At the r²SCAN+rVV10 shifted to the HSE06 gap level, indium protactinium bromide (In₃PaBr₇) in Cm shows a refractive index at long wavelengths of 2.06, an electronic permittivity of 4.22, a refractive index at 589 nm of 2.13, a birefringence at long wavelengths of 0.100, a birefringence at 589 nm of 0.125 and a Abbe number of 18. According to r2SCAN, Ca₂Ag₃ZnAl₄ intermetallic in P-4m2 has a plasma frequency of 6.12 eV, a rms Fermi velocity of 8.28 ×10⁵ m/s, a resistivity times mean free path of 11.2 ×10⁻¹⁶ Ω m², a lowest plasma frequency of 5.71 eV, a highest plasma frequency of 6.32 eV and a resistivity times mean free path along best axis of 10.2 ×10⁻¹⁶ Ω m². At the r2SCAN level, calcium actinium hafnium oxide (CaAc₂HfO₆) in P2₁/c shows a nearest neighbours (Hf–O) of 2.08 Å, a nearest neighbours (Ca–O) of 2.32 Å and a nearest neighbours (Ac–O) of 2.48 Å. According to r2SCAN, FrP₃O₈ in P-3 has a distance to the next valence band of 0.00 eV. According to HSE06, magnesium vanadium oxide (MgVO₂) in R-3m has a theoretical band gap of 3.1 eV. At the r²SCAN+rVV10 level, Y₂RhBi intermetallic in P2₁/m shows a theoretical band gap with spin-orbit coupling of 0.00 eV. At the r2SCAN level, strontium copper vanadium oxide (SrCuV₂O₇) in Pnma shows an energy above hull of 7 meV/atom, a cohesive energy of 5.63 eV/atom and a density of 4.16 g/cm³. At the r2SCAN level, lanthanum gallium oxide (LaGaO₃) in P4/mbm shows an electron density of states mass of 0.61 m_e, an effective density of conduction states at 300 K of 1.2e+19 per cm³, a distance to the next conduction band of 0.41 eV, a hole mass of 1.1 m_e, a hole density of states mass of 1.1 m_e and an effective density of valence states at 300 K of 2.7e+19 per cm³.